compound, symmetry, theory, result
MnFeIr2Co2In2, #115, DFT-r2SCAN, volume 14.6 Å³/atom
La2YCu3O6, #12, DFT-PBEsol, formation energy -2.38 eV/atom
CdGa2AsPO7, #146, DFT-r2SCAN, formation energy -1.71 eV/atom
BaNiGa2, #63, DFT-r2SCAN, lattice constant a 4.093 Å; lattice constant b 12.06 Å; lattice constant c 7.106 Å; density 6.353 g/cm³; mean distance to the nearest neighbour 2.641 Å; shortest distance from Ni to its first shell of neighbours 2.456 Å